[PBEsol] orthorhombic HfZrN (Cmmm), -2.4% biaxial strain in the (100) plane, other dimensions held: mean nearest-neighbor separation = 2.197 Å, shortest N–X distance (X in the first shell) = 2.195 Å, maximum first-shell bond length around nitrogen = 2.204 Å
[r2SCAN] monoclinic BeCd₄Se₂Te₃ (Cm), +2% uniaxial strain along [001], other dimensions held: mean nearest-neighbor separation = 2.589 Å, shortest Cd–X distance (X in the first shell) = 2.680 Å, maximum first-shell bond length around cadmium = 2.862 Å
[PBE] orthorhombic SnPbGe₂ (Pmm2), +1.6% uniaxial strain along [001], other dimensions held: mean nearest-neighbor separation = 2.670 Å, shortest Sn–X distance (X in the first shell) = 2.724 Å, maximum first-shell bond length around tin = 2.937 Å
[rev-vdW-DF2] VSn3S7Se (P3m1), +2% biaxial strain in the (0001) plane, other dimensions held: mean nearest-neighbor separation = 2.572 Å, shortest Sn–X distance (X in the first shell) = 2.597 Å, maximum first-shell bond length around tin = 2.697 Å
[PBE] trigonal TaWN₂ (P3m1), +4.5% biaxial strain in the (0001) plane, other dimensions held: mean nearest-neighbor separation = 2.015 Å, shortest Ta–X distance (X in the first shell) = 2.025 Å, maximum first-shell bond length around tantalum = 2.128 Å
[PBEsol] CuS, 2D sheet, on the lattice of FeS: mean nearest-neighbor separation = 2.293 Å, out-of-plane distance between the outermost atoms = 2.899 Å, average nearest-neighbor distance at the 4-coordinate Cu site = 2.293 Å
[PBE+D3(BJ)] trigonal HfZr₂S₅Se (P3m1), +2.25% shear strain between [1-100] and [11-20]: mean nearest-neighbor separation = 2.555 Å, shortest Hf–X distance (X in the first shell) = 2.535 Å, maximum first-shell bond length around hafnium = 2.555 Å
[PBEsol] HfTaN2 (P4/mmm), on the lattice of HfWN2: mean nearest-neighbor separation = 2.200 Å, average nearest-neighbor distance at the 6-coordinate Ta site = 2.202 Å
[r2SCAN] VReS4, sheet, +1% biaxial strain in its plane: mean nearest-neighbor separation = 2.354 Å, out-of-plane distance between the outermost atoms = 3.014 Å, shortest V–X distance (X in the first shell) = 2.346 Å, maximum first-shell bond length around vanadium = 2.355 Å
[PBEsol] orthorhombic Sc₂AlN₃ (Imm2), on the lattice of In2AlN3: mean nearest-neighbor separation = 2.007 Å, average nearest-neighbor distance at the 4-coordinate Sc site = 2.120 Å
[r2SCAN] hexagonal ZrWN₂ (P-6), -3% biaxial strain in the (0001) plane, other dimensions held: mean nearest-neighbor separation = 2.065 Å, shortest Zr–X distance (X in the first shell) = 2.088 Å, maximum first-shell bond length around zirconium = 2.203 Å
[PBEsol] rhombohedral ScAlO₃ (R32), +1.5% uniaxial strain along [0001], other dimensions held: mean nearest-neighbor separation = 1.965 Å, shortest Sc–X distance (X in the first shell) = 2.017 Å, maximum first-shell bond length around scandium = 2.202 Å
[PBE] orthorhombic CaSrTi₂O₆ (Pmm2), on the lattice of CaSrHf2O6: mean nearest-neighbor separation = 2.037 Å, average nearest-neighbor distance at the 6-coordinate Ti site = 2.093 Å
[PBEsol] orthorhombic TiO₂ (Pbcn), on the lattice of SnO2: mean nearest-neighbor separation = 1.882 Å, average nearest-neighbor distance at the 6-coordinate Ti site = 2.086 Å
[PBE+D3(BJ)] Bi5SbSe6 (P3m1), +4.5% shear strain between [1-100] and [0001]: mean nearest-neighbor separation = 2.901 Å, shortest Se–X distance (X in the first shell) = 2.800 Å, maximum first-shell bond length around selenium = 3.100 Å
[PBEsol] hexagonal ordered Ta₀.₅Nb₀.₅N (P-6), +2.25% shear strain between [11-20] and [1-100]: mean nearest-neighbor separation = 2.071 Å, shortest Nb–X distance (X in the first shell) = 2.034 Å, maximum first-shell bond length around niobium = 2.175 Å
[PBEsol] monoclinic LaSb₃O₈ (Cm), on the lattice of LaBi3O8: mean nearest-neighbor separation = 2.055 Å, average distance from the Sb site to its first coordination shell = 2.195 Å
[PBE] orthorhombic ordered CdSe₀.₆Te₀.₄ (Imm2), +3.38% shear strain between [100] and [001]: mean nearest-neighbor separation = 2.717 Å, shortest Se–X distance (X in the first shell) = 2.682 Å, maximum first-shell bond length around selenium = 2.726 Å
[PBEsol] tetragonal W₂RuAl₅ (P4/mmm), +2.25% shear strain between [100] and [001]: mean nearest-neighbor separation = 2.683 Å, shortest Al–X distance (X in the first shell) = 2.683 Å, maximum first-shell bond length around aluminum = 2.863 Å
[PBE] NbTe₂, 2D sheet: mean nearest-neighbor separation = 2.809 Å, out-of-plane distance between the outermost atoms = 3.712 Å, lattice parameter along the a axis = 3.651 Å, average nearest-neighbor distance at the 6-coordinate Nb site = 2.809 Å
[PBE] Li4H3O3I (P21/m), on the lattice of Li4H3O3Br: mean nearest-neighbor separation = 1.466 Å, average nearest-neighbor distance at the 7-coordinate I site = 2.723 Å
[PBE] rhombohedral CdCO₃ (R-3c), on the lattice of ZnCO3: mean nearest-neighbor separation = 1.451 Å, average nearest-neighbor distance at the 6-coordinate Cd site = 2.157 Å
[PBE+D3(BJ)] trigonal VMoS₂Se₂ (P3m1), on the lattice of NbMoS2Se2: mean nearest-neighbor separation = 2.434 Å, average nearest-neighbor distance at the 6-coordinate V site = 2.433 Å
[PBEsol] rhombohedral Zr₄CN₃ (R-3m), +2.4% biaxial strain in the (0001) plane, other dimensions held: mean nearest-neighbor separation = 2.321 Å, shortest N–X distance (X in the first shell) = 2.316 Å, maximum first-shell bond length around nitrogen = 2.359 Å